Calculated properties

r²SCAN predicts that F6RhSc (R-3, rhombohedral) has an elastic constant (C11) of 56.2 GPa, an elastic constant (C12) of -11.7 GPa, an elastic constant (C13) of 27.2 GPa, an elastic constant (C33) of 85.8 GPa, an elastic constant (C44) of 52.4 GPa and an elastic constant (C14) of -25.6 GPa.
r2SCAN+rVV10 predicts that MgScSe4Y (Imma, orthorhombic) has an elastic constant (C44) of 29.3 GPa, an elastic constant (C55) of 29.8 GPa and an elastic constant (C66) of 13.6 GPa.
r2SCAN+rVV10 gives AsGe2Te6 (C2/c, monoclinic) an elastic constant (C11) of 69.8 GPa, an elastic constant (C12) of 29.2 GPa, an elastic constant (C13) of 30.9 GPa, an elastic constant (C22) of 49.8 GPa, an elastic constant (C23) of 18.6 GPa and an elastic constant (C33) of 55.9 GPa.
r2SCAN+U predicts that FeMoO7V (P-1, triclinic) has an elastic constant (C44) of 21.5 GPa, an elastic constant (C55) of 19.3 GPa, an elastic constant (C66) of 19.5 GPa, an elastic constant (C14) of -4.7 GPa, an elastic constant (C15) of -18.7 GPa and an elastic constant (C16) of 0.4 GPa.